{"formula": "Cl substituting for Ru at the Σ5 (310)[001] symmetric tilt grain boundary in RuAl with the CsCl structure", "case": "solute replacing Ru at 0.6 Å from the GB plane, coverage of 1 atom per 0.84 nm²", "xc": "DFT-r2SCAN", "remark": "not checked against measurements; the solute relaxes over 1 Å off that site", "impurity segregation energy with respect to a substitutional lattice site in bulk RuAl (negative if bound) [eV]": -0.72}